Computed values

| Formula | Symmetry | Case | Method | Result | expt. |
|---|---|---|---|---|---|
| orthorhombic ZnSnN₂ | Pna2₁ | - | r2SCAN | calculated band gap 0.53 eV | - |
| Ni4CoO8 | C2/m | - | HSE06 | calculated least direct gap 1.87 eV; density 5.38 g/cm³; energy above competing phases 175 meV/atom | - |
| As1 Cd1 Pd5 | P4/mmm | - | r2SCAN | density 10.51 g/cm³; energy above competing phases -46 meV/atom; states at Fermi level 0.30 per eV per atom | - |
| Magnéli phase V5O9 | P-1 | - | r2SCAN | density 4.74 g/cm³; energy above competing phases -1 meV/atom; cohesive energy 6.15 eV/atom | - |
| Al2 Cl8 Sn1 | C2/c | (201) surface | r2SCAN+rVV10 | surface energy 0.10 J/m2 | - |
| Cu2MgSiSe4 | Pmn21 | - | r2SCAN | density 4.68 g/cm³; energy above competing phases 14 meV/atom; cohesive energy 3.68 eV/atom | density = 4.676 g/cm³ (orthorhombic, single crystal, calculated from X-ray cell) |
| Mg2ZrSn | P4/nmm | - | r2SCAN | ratio of the second-greatest to the greatest of the three principal plasma energies 0.79; share of sunlight that a flat surface absorbs 41 %; transmittance of daylight through a film 200 nm thick 0.00 %; plasmonic quality −ε1/ε2 at 555 nm 0.00; reflectance at 555 nm 53 %; contrast of the reflectance between polarisations at 555 nm 0 points | - |
| Al1 In1 Na2 S4 | I4̄ | - | r2SCAN | volume 24.4 Å³/atom | - |
| Cs2 F6 Nb1 | P3̄m1 | - | r2SCAN | shear modulus 12 GPa; Young's modulus 31 GPa | - |
| baddeleyite-type NbON | P21/c | - | r2SCAN | lattice thermal conductivity along a at 300 K by the Boltzmann equation in r2SCAN 19.34 W/(m K); lattice thermal conductivity along b at 300 K by the Boltzmann equation in r2SCAN 20.46 W/(m K); lattice thermal conductivity along c at 300 K by the Boltzmann equation in r2SCAN 19.15 W/(m K); free path beyond which half of the heat is carried at 300 K by the Boltzmann equation in r2SCAN 51.8 nm; mean lattice thermal conductivity with one isotope of each element at 300 K by the Boltzmann equation in r2SCAN 19.71 W/(m K); share of the heat-carrying phonons' scattering that is by four-phonon collisions at 300 K by the Boltzmann equation in r2SCAN 2.4 % | - |
| Cs2 O1 Rb4 | I4/mmm | - | r2SCAN | width of the clear window above the lowest plasmon 11.28 eV; width of the hyperbolic range of photon energy 0.00 eV; chroma C* 38; lightness L* 63; redness a* 5; yellowness b* 37 | - |
| Cs2 F6 Pa1 | P3̄m1 | - | r2SCAN+rVV10 | shear modulus 13 GPa; Young's modulus 33 GPa | - |
| KRh2P2 | I4/mmm | (001) surface | r2SCAN | surface energy 0.39 J/m2 | - |
| rock-salt InTe | - | neutral vacancy on the In sublattice | r2SCAN+rVV10 | energy of a vacancy of the least electronegative element 0.23 eV; change of the net moment by a vacancy 0.00 μB | - |
| B2 Ir1 Mo2 | Pnnm | - | r2SCAN | root-mean-square Fermi velocity 3.25 10⁵ m/s; plasma frequency along a 2.80 eV; plasma frequency along b 4.10 eV; plasma frequency along c 3.20 eV | - |
| Rb2Sn2O3 | I213 | - | AMSET without the carriers' screening of phonons (r2SCAN's bands fitted to HSE06's, with spin-orbit coupling) | mobility of electrons at 900 K by AMSET 6 cm²/(V s); peak power factor with electrons at 900 K by AMSET 9.8 μW/(cm K²); Seebeck coefficient with 10¹⁹ electrons per cm³ at 900 K by AMSET -441 μV/K; peak figure of merit with electrons at 900 K for an assumed lattice 0.48; mobility of electrons at 900 K by AMSET along the second-best axis 6 cm²/(V s); rate at which polar phonons scatter electrons in the pure crystal at 900 K 318.9 per ps | - |